Calculated properties

Compound; Symmetry; Case; Theory; Remark; Result
SrZrN2; R-3m, No. 166; -1.6% (0001) biaxial strain; BLYP; -; "energy difference ΔE with respect to the unstrained lattice 8.568 meV/atom; mean in-plane stress σ_∥ (positive = tensile) -5.790 GPa"
MgCdHF3; Cmcm, No. 63; P = 12 GPa; PBE0@PBE; -; calculated band gap 7.22 eV
Pb4SeSTe2; P4/mmm, No. 123; -; PET-OMAD-S (machine-learned potential); -; cell volume per atom 30.6 Å³ per atom
NaBiHf2O6; P4/mmm, No. 123; P = 20 GPa; PBE0@PBE; -; calculated minimum direct band gap 5.040 eV
Ge2Y2Te5; P-3m1; -; GLLB-SC; -; direction-averaged hole mass m_h (harmonic mean) 1.123 m0
LiAsWO6; Imma, No. 74; -; PET-MAD-S 1.6+D3(BJ) (machine-learned potential); without LO-TO splitting; highest-frequency Γ mode without LO–TO splitting 959 cm⁻¹
HT-clinoenstatite MgSiO3; -; P = 2.5 GPa; rigid-ion Morse (force field); -; relative enthalpy ΔH vs. the Cm polymorph -265.1 meV/atom
Y2Ag2MgSn; P3m1, No. 156; -; PBEsol; -; calculated band gap 0.00 eV